Computed values

Within GGA-PBE, monoclinic CdO₈W₂Zn (P2) (uniaxial strain ∥ [001]: +0.8%) (remark: doubtful) is found to have an orientationally averaged effective hole mass (harmonic average) of 1.196 m₀.
monoclinic C₂N₃Ti₅ (C2/m) (+1% isotropic strain within the (001) plane) was studied in r2SCAN meta-GGA, where its average DOS within approximately ±0.2 eV of the Fermi level equals 0.340 states/eV per atom, its E_strain equals 3.667 meV/atom and its half-trace of the in-plane stress tensor (compression negative) equals 6.153 GPa.